DFT results

[HSE06-D3//r2SCAN+rVV10] octafluorocyclobutane adsorbed on β-Si3N4(0001) with 6.0 F and 6.0 NH per nm², molecular adsorption, coverage 0.67 nm⁻² (remark: not checked against measurements): adsorption energy (negative if bound) = -0.34 eV
[ωB97M-V//r2SCAN+rVV10] SiCl₄ on GaN(0001) with 75% of top Ga sites capped by OH and 25% by H₂O, molecular adsorption, coverage 0.95 nm⁻² (remark: not checked against measurements; partly dissociated, with a bond stretched by over 18%; the slab has an unscreened polarization field; the surface is metastable, as it has a lower form; at best metastable, as a reacted form is lower in r2SCAN+rVV10; a bond of the surface opens): adsorption energy (negative if bound) = -0.56 eV
[HSE06-D3//r2SCAN+rVV10] Mo(C₆H₆)₂ on α-cristobalite SiO₂(101) with 2.4 trimethylsiloxy and 2.4 OH groups per nm², molecular adsorption, coverage 0.61 nm⁻² (remark: not checked against measurements; one of several forms of this termination): adsorption energy (negative if bound) = -0.58 eV
[HSE06-D3//r2SCAN+rVV10] XeF₂ adsorbate on non-crystalline HfO₂ with an areal density of 6.7 OH groups per nm², molecular adsorption, coverage 0.84 nm⁻² (remark: not checked against measurements; one small patch, and a learned potential made the glass; at best metastable, as a reacted form is lower in r2SCAN+rVV10): adsorption energy (negative if bound) = -0.65 eV
[rev-vdW-DF2//r2SCAN+rVV10] HfCl₄ on C(100)-(2×1):H with one H per dimer carbon, molecular adsorption, coverage 0.99 nm⁻² (remark: not checked against measurements): adsorption energy (negative if bound) = -0.33 eV
[RPBE//rev-vdW-DF2] CH₃NC(CH₃)NCH₂/CoAl(110) with mixed Al/Co termination (remark: the same calculation in rev-vdW-DF2 missed its lab check): adsorption energy (negative if bound) = -1.22 eV, formation energy (against CH4(g), NH3(g) and H2(g)) = 5.57 eV
[r2SCAN+rVV10] NH₃ adsorbate on non-crystalline InGaZnO₄ with an areal density of 6.9 OH groups per nm², molecular adsorption, coverage 0.86 nm⁻² (remark: not checked against measurements; one small patch, and a learned potential made the glass; the surface is metastable, as it has a lower form): adsorption energy (negative if bound) = -1.03 eV
[rev-vdW-DF2] cyclo-C(CH₃)CH₂CH₂CH₂CH_ads at the Al/Sc-terminated Al₃Sc(111) surface (remark: this method missed its lab check): adsorption energy (negative if bound) = -0.66 eV, formation energy (against CH4(g) and H2(g)) = 4.59 eV